First-principles data

Zn-doped CuI (10^15.1 cm⁻³) grown at 350 °C with an anion share of 1
functional: VASP (PBEsol with hybrid band edges)
common logarithm of the number of holes per cubic centimeter: 19.48
acceptor ionisation energy: 0.150 eV

Be-doped BAs (10^19.51 cm⁻³) grown at 800 °C with an anion share of 1
functional: VASP (PBEsol with hybrid band edges)
common logarithm of the number of holes per cubic centimeter: 19.51
log10 of the compensating charge density in cm⁻³: 12.43
chemical potential excess over saturation: 0.244 eV

Zn-doped GaSb (10^19.95 cm⁻³) grown at 700 °C with an anion share of 0.9
functional: VASP (PBEsol with hybrid band edges)
common logarithm of the number of holes per cubic centimeter: 19.95
acceptor ionisation energy: 0.0107 eV
log₁₀ of the solubility C_sol in cm⁻³: 20.48
chemical potential excess over saturation: -0.312 eV

SiC (polytype 4H, dopant Al, dopant concentration 10^20/cm³, growth temp. 2200 °C, anion share 1)
functional: HSE06 defect energies in mass action
common logarithm of the number of holes per cubic centimeter: 18.92
log10 of the compensating charge density in cm⁻³: 16.71
chemical potential excess over saturation: -0.280 eV